Calculated properties

According to SG4, Al3Ru5Ta2 in P-1 has a density of states within about 0.4 eV of the Fermi energy of 0.412 states/eV per atom.
At the PBEsol+DMFT level, Pt_Co in Heusler FeCo2Si (1 of 16 replaced) shows a largest persistent d-electron local moment in the paramagnet of 2.532 μB and a maximum equal-time d-shell moment of 2.731 μB.
At the optB88-vdW level, B1 lead(II) selenide shows a median energy of optical excitations of 2.461 eV.
According to DFT-r2SCAN, V_Al (q = 0) (next to 4 P) in Al8NP7 in P-4m2 (simulation box of 64 atoms) has a mean outward relaxation of the nearest neighbours around the defect of -0.123 Å and a maximum change in position of a host atom of 0.324 Å.
According to r2SCAN+rVV10, a neutral Se vacancy (site 4 of 4) in TaPt3Se8 in P-3m1 (36-atom cell) (remark: doubtful: the cells may differ in a second way, such as a distortion that only some of them made, so their differences needn't come from the stated change) has a density of states within about 0.4 eV of the Fermi energy of 0.223 states/eV per atom.
According to DFT-r2SCAN, V_Se (q = 0) (next to 2 Cd, 1 Hg and 1 Zn) in Zn2HgCdSe4 in Pm (simulation box of 32 atoms) has a mean outward relaxation of the nearest neighbours around the defect of -0.286 Å and a maximum change in position of a host atom of 1.197 Å.
At the DFT-HSE06 level, W_Nb (site 1 of 5) in SnZnNb14 in P4/mmm (1 of 28 replaced) shows a density of states within about 0.4 eV of the Fermi energy of 0.821 states/eV per atom.
At the DFT-r2SCAN level, the (100) surface of ThFe2Si2 in I4/mmm (4.0 Å film) (remark: doubtful: it includes the strain energy of another functional's geometry) shows an E_surf of 1.99 J m⁻².
At the DFT-PBEsol level, LaRhGe in C2/m shows a density of states within about 0.2 eV of the Fermi energy of 0.459 states/eV per atom, a G_VRH of 34.95 GPa, a VRH Young's modulus of 91.75 GPa, a Poisson's ratio (Hill) of 0.313, a polycrystalline longitudinal sound velocity of 3.969 km s⁻¹ and a S-wave velocity of the polycrystalline material of 2.072 km s⁻¹.
According to HSE03, ZnCd2BeS4(11-20) surface in R3m (9.6-Å-thick slab) has a calculated smallest direct gap of 2.783 eV.
According to DFT-r2SCAN, Mo substituting for Al in delafossite AgAlO2 in R-3m (1 in 7) has a substitution energy of 4.62 eV.
At the r2SCAN+SOC level, ScSeS(100) surface in P-1 (14.9-Å-thick slab) (remark: doubtful: it includes the strain energy of another functional's geometry) shows an E_surf of 0.69 J m⁻².
According to r2SCAN+D3(BJ), VTi2Se6 in C2/m has a density of states within about 0.4 eV of the Fermi energy of 0.359 states/eV per atom, a spin polarisation of the electronic states near the Fermi level of 55.49 %, a G_VRH of 17.70 GPa, a VRH Young's modulus of 45.77 GPa, a highest spin magnetic moment among all atomic sites of 1.407 μB and a Poisson's ratio (Hill) of 0.292.
At the DFT-HSE06 level, NiCo2Ru(11-20) surface in P-6m2 (5.1-Å-thick slab) shows a highest spin magnetic moment among all atomic sites of 2.174 μB.
At the r2SCAN+D3(BJ) level, a 2D form of Pt4HfS4Se6 in C2/m (2L) shows a calculated band gap Eg of 0.85 eV.
According to DFT-PBEsol, Ba2SrZn in P4mm has a cell volume per atom of 42.6 Å³/atom.
At the DFT-HSE06 level, the (0001) surface of Sc2Hf2Co3 in R-3m (14.0 Å film) shows a density of states within about 0.2 eV of the Fermi energy of 0.291 states/eV per atom.
At the DFT-PBEsol level, WMo2La3N6 in C2/m (remark: doubtful: it relaxed to a cell whose proportions differ from the given one's by over 8%) shows a formation energy per atom of -1.15 eV per atom.
According to vdW-DF2, the (0001) surface of Pu2O3 in P-3m1 (11.7 Å film) has a highest spin magnetic moment among all atomic sites of 4.965 μB.
At the r2SCAN+SOC level, AlInBP3 in Pmn21 shows a harmonic mean of the directional hole effective masses of 0.286 m₀.
According to TASK, NaRbS(100) surface in P4/nmm (4.7-Å-thick slab) (remark: doubtful: the result may have an error that comes from the set-up or the analysis) has a calculated band gap Eg of 2.18 eV.
According to DFT-HSE06, CdAg2SiSe2Te2 in C2 has a calculated largest energy gap near the Fermi level of 1.275 eV and a calculated energy separation between the highest filled and lowest empty states of 1.275 eV.
According to r2SCAN+SOC, the (10-10) surface of Zr6SiSb2 in P-62m (19.5 Å film) has a density of states within about 0.2 eV of the Fermi energy of 0.589 states/eV per atom.
At the r2SCAN+rVV10 level, Na_Zr (site 1 of 2) in TaZr4Hf3N8 in R-3m (1 of 8 replaced) shows a density of states within about 0.4 eV of the Fermi energy of 0.278 states/eV per atom.
At the r2SCAN+D3(BJ) level, MgHfO3 in R-3 shows a calculated smallest direct gap of 5.641 eV.
At the DFT-r2SCAN level, Sr2ZrSnO6 in C2/m shows a lattice parameter a of 9.970 Å, a unit cell dimension b of 5.773 Å and a c lattice constant of 5.799 Å.
At the DFT-PBEsol level, FePdNi3 in P-1 shows a minimum optical phonon frequency ω_min at the Γ point (imaginary modes negative) of 123.8 cm^-1.
At the DFT-PBEsol level, Fe substituting for Au in Nb3Au2 in I4/mmm (1 in 10) shows a substitution energy of 1.03 eV.
At the r2SCAN+SOC level, ScPtAg in P4/nmm shows a density of states within about 0.2 eV of the Fermi energy of 0.506 states/eV per atom.
At the PET-OMat-S (machine-learned potential) level, CoRhNb2 in P4/mmm (remark: without LO-TO splitting) shows an ω_max(Γ) of 207 cm^-1.
At the DFT-PBEsol level, Ir2PtNiAl4 in P4mm shows a density of states within about 0.2 eV of the Fermi energy of 0.265 states/eV per atom, a G_VRH of 85.54 GPa, a VRH Young's modulus of 226.6 GPa, a C11 of 324.1 GPa, a C12 of 146.0 GPa and a C13 of 188.7 GPa.
At the r2SCAN+SOC level, IrVNbTi in F-43m shows a formation energy per atom of -0.52 eV per atom.